Computed values

initially clean Cu(111) surface with N at a coverage of 4.6 × 10¹⁴ cm⁻², recoil ejection of CuN from the surface, outward-normal kick to the whole CuN group incl. shared ligands, 8 Cu-Cu, 1 Cu-N and 3 N-Cu bonds to the surface, Cu 0.27 Å below the highest atom, 0.66 nm² cell, 0 K, single trajectory at 8.228 eV recoil; r2SCAN molecular dynamics; angle of its flight from the normal (as the Cu comes clear) 20 degrees; kinetic energy of its lateral motion (as the Cu comes clear) 0.09 eV; kinetic energy of the slab (as the Cu comes clear) 1.12 eV; largest displacement in the slab (as the Cu comes clear) 0.71 Å